{"compound": "K₂CeCu₂S₄", "space_group": "C2/m, no. 12", "method": "DFT-HSE06", "volume per atom [Å^3/atom]": 22.6}
{"compound": "CuNbO₃", "space_group": "C2/m, no. 12", "method": "r2SCAN+U+rVV10", "net magnetic moment μ [μB/atom]": 0.00}